hybrid DFT (HSE06) predicts that nitrogen incorporated on the selenium sublattice (N_Se) in monoclinic Sr2Bi2O2Se3 (C2/m) (2a site at (0, 0, 0)) has a (+1/-1) level relative to the valence band maximum of 0.28 eV and a (+1/-1) level's depth below the conduction band minimum of 1.41 eV.
hybrid DFT (HSE06) predicts that oxygen incorporated on the fluorine sublattice paired with oxygen incorporated on the fluorine sublattice (O_F–O_F) in cubic CaF2 has a metastable acceptor ionization energy (0/-1) of 5.45 eV, a metastable (0/-1) level's depth below the conduction band minimum of 4.00 eV, a metastable (-1/-2) level relative to the valence band maximum of 5.21 eV and a metastable (-1/-2) level's depth below the conduction band minimum of 4.24 eV.
r2SCAN with HSE06 band edges gives chlorine incorporated on the oxygen sublattice (Cl_O) in β-SnB4O7 (2a site at (0, 0.77, 0.34)) (remark: further charges may be stable) a (+1/0) level relative to the valence band maximum of 4.19 eV and a donor ionization energy (+1/0) of 0.60 eV.
DFT (r2SCAN) gives a neutral missing magnesium atom (V_Mg) in monticellite (CaMgSiO4) (under magnesium-rich conditions) a ΔE_f of 9.7 eV.